First-principles data

Pu3PaK4O12 (I4/mmm)
functional: r2SCAN
electron effective mass in the ab plane: 12 m_e
electron m* (∥ c): 1.2 m_e

BaZrAs2O8 (P-3)
functional: r2SCAN
electron effective mass in the ab plane: 1.4 m_e
electron m* (∥ c): 5.1 m_e

Na2MnTiF8 (Cmmm)
functional: r2SCAN+U
electron m* (∥ c): 12 m_e

YFrS2 (P6_3/mmc)
functional: r2SCAN+rVV10
electron effective mass in the ab plane: 0.47 m_e
electron m* (∥ c): 0.54 m_e

C12H15NO (P2_1)
functional: r2SCAN+rVV10
me* along b: 7.5 m_e

Ag2Na3KSb2 (Pm)
functional: r2SCAN+rVV10
me* along b: 0.19 m_e
effective electron mass at 8° to the ab-plane normal: 0.33 m_e
effective mass of electrons at an angle of 8° to the crystallographic a axis: 0.68 m_e

GaPSeS3 (P1)
functional: r2SCAN
effective electron mass at 11° to the ab-plane normal: 0.62 m_e
effective mass of electrons at an angle of 16° to the crystallographic a axis: 1.1 m_e
electron effective mass me* (16° off the b-axis): 1.7 m_e

Ce2RbBr7 (Cmmm)
functional: r2SCAN+U
electron m* (∥ c): 42 m_e

Y3ScS6 (R-3)
functional: r2SCAN
electron effective mass in the ab plane: 2.9 m_e
electron m* (∥ c): 1.6 m_e

W2MgO6 (Pmn2_1)
functional: r2SCAN+U
me* along b: 1.4 m_e
electron m* (∥ c): 1.5 m_e
me* along a: 2.8 m_e

WCe4O10 (I4/m)
functional: r2SCAN+U
electron effective mass in the ab plane: 18 m_e
electron m* (∥ c): 16 m_e

Cs2UNp2S6 (C2/m)
functional: r2SCAN+rVV10
me* along a: 0.82 m_e
me* along b: 1.2 m_e
out-of-plane (⊥ ab) electron effective mass m*: 29 m_e

Ca5AsN5 (Pbcm)
functional: r2SCAN
me* along b: 0.37 m_e
electron m* (∥ c): 0.44 m_e
me* along a: 0.50 m_e

HfSrNa2S4 (P2/m)
functional: r2SCAN
me* along b: 0.29 m_e
effective electron mass at 2° to the [101] direction: 1.1 m_e
effective electron mass at 3° to the [10−1] direction: 6.1 m_e

C8H10ClNO3 (P-1)
functional: r2SCAN+rVV10
effective electron mass at 22° to the [101] direction: 4.5 m_e
effective electron mass at 9° to the [11−1] direction: 6.6 m_e
effective electron mass at 15° to the [1−1−1] direction: 12 m_e

ZrIn2Cl5F (I4mm)
functional: r2SCAN+rVV10
electron effective mass in the ab plane: 1.3 m_e
electron m* (∥ c): 7.4 m_e

CrInNa2S4 (P2/m)
functional: r2SCAN
me* along b: 0.59 m_e
effective electron mass m*e (∥ [101]): 1.2 m_e
effective electron mass at 3° to the [10−1] direction: 4.9 m_e

PtCs2Cl4 (P4/mmm)
functional: r2SCAN+rVV10
electron effective mass in the ab plane: 0.79 m_e
electron m* (∥ c): 21 m_e

MgBa2Br6 (P2_1/c)
functional: r2SCAN+rVV10
me* along b: 0.34 m_e
effective mass of electrons at an angle of 10° to the crystallographic a axis: 0.36 m_e
effective electron mass at 10° to the ab-plane normal: 0.40 m_e

Ti2Ce2SiO9 (C2/m)
functional: r2SCAN+U
me* along b: 0.88 m_e
me* (4° from [001]): 33 m_e

BiB2O4F (P3_2)
functional: r2SCAN
electron effective mass in the ab plane: 2.7 m_e
electron m* (∥ c): 1.3 m_e

C8H12ClN3O3S (P2_1)
functional: r2SCAN+rVV10
effective mass of electrons at an angle of 4° to the crystallographic a axis: 4.3 m_e
me* along b: 16 m_e
effective electron mass at 4° to the ab-plane normal: 22 m_e

SnGe2O4 (P4_2/mbc)
functional: r2SCAN
electron effective mass in the ab plane: 0.44 m_e
electron m* (∥ c): 0.43 m_e

Rb2Nd2NpS6 (C2/m)
functional: r2SCAN+rVV10
me* along b: 1.9 m_e
me* along a: 5.5 m_e

Tb3ONSe2 (C2/m)
functional: r2SCAN
me* along b: 0.40 m_e
me* (22° from [001]): 3.1 m_e
effective electron mass at 4° to the [101] direction: 5.0 m_e

C3H2O4 (P4_12_12)
functional: r2SCAN+rVV10
electron effective mass in the ab plane: 12 m_e
electron m* (∥ c): 14 m_e

BaGd2O4 (Pnma)
functional: r2SCAN
me* along b: 0.44 m_e
electron m* (∥ c): 1.0 m_e
me* along a: 1.2 m_e

Pu2LiNa3S6 (C2/m)
functional: r2SCAN
effective mass of electrons at an angle of 6° to the crystallographic a axis: 5.6 m_e
me* along b: 29 m_e
effective electron mass at 6° to the ab-plane normal: 44 m_e

InPtLiO4 (Imma)
functional: r2SCAN
electron m* (∥ c): 0.54 m_e
me* along b: 0.67 m_e
me* along a: 0.82 m_e

C22H28Cl6O2Sn2 (P-1)
functional: r2SCAN+rVV10
me* (14° from a*): 1.5 m_e
electron effective mass me* (17° off the b-axis): 2.3 m_e
me* (8° from [001]): 12 m_e

BaB2Se4 (Cccm)
functional: r2SCAN+rVV10
electron m* (∥ c): 0.48 m_e
me* along b: 0.51 m_e
me* along a: 0.65 m_e

Cr2EuRbO8 (C2/m)
functional: r2SCAN
me* along a: 10 m_e
me* along b: 25 m_e